DFT results

r2SCAN+rVV10 predicts that the tetragonal polymorph of Hf0.5Zr0.5O2 (P42/nmc) with 3.12% of its cation sites taken by Ca and 3.12% by W (stress-free, one quasi-random Hf15Zr15CaWO64 cell) has a Ca effective coordination number of 7.7, an average bond distance of Ca to its bonded neighbors of 2.342 Å, a Hf effective coordination number of 6.6, an average bond distance of Hf to its bonded neighbors of 2.138 Å, a Zr effective coordination number of 6.6 and an average bond distance of Zr to its bonded neighbors of 2.149 Å.